[LAK on r2SCAN geometries] amorphous Ga2O3, Ga atom (neighbours O at 1.85, 1.87 and 1.91 Å; H at 1.54 Å; nearest metal Ga at 3.02 Å; 1.54 Å from the defect) at interstitial H (charge -1; as H on metal; nearest metals Ga at 1.5 Å, Ga at 2.2 Å, Ga at 2.7 Å, Ga at 2.8 Å and Ga at 2.9 Å) (remark: such values missed their lab check; a learned potential made the glass; usually not the lowest form at this charge): NQCC C_Q for Ga-71 = 23.4 MHz, η (EFG) = 0.83